Simulation summary

| crystal | system | functional | remark | result |
|---|---|---|---|---|
| Ru(0001) with its terrace covered by 1.0 Cl per nm² | etch step *RuO + *Cl → RuOCl(g) (the Ru is an adatom, and takes Cl from the terrace), 1.01 nm² slab cell | rev-vdW-DF2//r2SCAN+rVV10 | not checked against measurements; a structure isn't fully relaxed; its electronic state is in doubt; the open-shell product is less sure | energy change of reaction through to fully separated products 5.53 eV; desorption energy of the product molecule 5.56 eV; desorption energy of the gaseous product relative to its most stable adsorbed state found 5.64 eV |
| a-HfO2 slab with 6.7 surface OH per nm² | reaction [C6H5S]* + HfCl4 → Cl* + [C6H5S]HfCl3 at a full inhibitor layer of benzenethiol (bound by PhSH + OH* → C6H5S* + H2O; 4.2 per nm²), less one molecule per cell,, in-plane cell area 1.19 nm² | ωB97M-V//r2SCAN+rVV10 | not checked against measurements; one patch of a glass that a learned potential made | reaction energy between isolated reactants and isolated products 0.16 eV |